Calculated properties

We ran r²SCAN+rVV10 on C₁₂H₁₀O₄PbS₂ (space group C2/c) and found that its distance to the next valence band is 0.00 eV.

We ran r2SCAN on O₁₃Pb₄Ta₂Zr₂ (space group P1) and found that its distance to the next valence band is 0.01 eV.

We ran r2SCAN on BrO₃SeY (space group Pnma) and found that its distance to the next valence band is 0.00 eV.

When NaNdSeS (space group R3m) is calculated with r²SCAN+rVV10, the distance to the next valence band is 0.00 eV.

We ran r2SCAN on barium fluorapatite (Ba₅FO₁₂P₃) and found that its distance to the next valence band is 0.00 eV.

We ran r2SCAN on delafossite CuO₂Pr and found that its distance to the next valence band is 0.00 eV.

When Bi₃MgNb₂Rh₃ (space group Cc) is calculated with r2SCAN, the distance to the next valence band is 0.03 eV.

When Er₂Se₆Tl₃Y (space group C2/m) is calculated with r²SCAN+rVV10, the distance to the next valence band is 1.01 eV.

When BiNa₅Te₄ (space group Immm) is calculated with r²SCAN+rVV10, the distance to the next valence band is 0.52 eV.

When Cl₂O₂S (space group Fdd2) is calculated with r²SCAN+rVV10, the distance to the next valence band is 0.00 eV.

When O₆Ta₂Zn (space group P4₂/mnm) is calculated with r2SCAN, the distance to the next valence band is 0.20 eV.

We ran r2SCAN on Ba₂Cu₂O₅ (space group Pna2₁) and found that its distance to the next valence band is 0.00 eV.

We ran r²SCAN+rVV10 on C₆H₈Cl₂N₄S₂ (space group P2₁/c) and found that its distance to the next valence band is 0.12 eV.

When Au₃Pr₃Sb₄ (space group I4̄3d) is calculated with r²SCAN+rVV10, the distance to the next valence band is 0.00 eV.

We ran r²SCAN+rVV10 on Br₄Cs₂S₂U (space group C2/m) and found that its distance to the next valence band is 0.00 eV.

When Ba3Pb2Cl10 (space group R-3m) is calculated with r²SCAN+rVV10, the distance to the next valence band is 0.20 eV.

When Al₂MgSeTe₃ (space group P1) is calculated with r²SCAN+rVV10, the distance to the next valence band is 0.01 eV.

We ran r²SCAN+rVV10 on Cl₆GeMgRb₂ (space group Fm3̄m) and found that its distance to the next valence band is 0.97 eV.

When CaO₄Sc₂ (space group Cmcm) is calculated with r2SCAN, the distance to the next valence band is 0.12 eV.

When Ag₃F₆I₂Ta (space group C2/m) is calculated with r2SCAN, the distance to the next valence band is 0.25 eV.

We ran r²SCAN+rVV10 on Ca₆Te₈Th (space group Fm3̄m) and found that its distance to the next valence band is 0.00 eV.

We ran r2SCAN on BaO₁₂Sr₃Ti₄ (space group I4mm) and found that its distance to the next valence band is 0.03 eV.

We ran r2SCAN on low-temperature monoclinic BaBiO3 (space group P21/c) and found that its distance to the next valence band is 0.00 eV.

We ran r²SCAN+rVV10 on K2CaCeTe4 (space group P2/m) and found that its distance to the next valence band is 0.01 eV.